DFT results

Formula, System, Functional, Remark, Migration barrier (along [001]) [eV], Migration barrier (along [1-10]) [eV], Migration barrier in the easiest direction minus the bulk's [eV], "Migration barrier in the easiest direction minus the bulk's, plus the segregation energy [eV]"
diffusion of the interstitial H along the coincidence interface of RhAl(110) with O-terminated α-quartz SiO2(0001), "commensurate 10:6 interface supercell, rotated 0°, SiO2 strained 0.9%/-1.1%", RPBE, "the same calculation in r2SCAN missed its lab check; an idealized interface; metastable, as the host can rebuild around the defect", 1.00, 0.92, 0.59, -1.24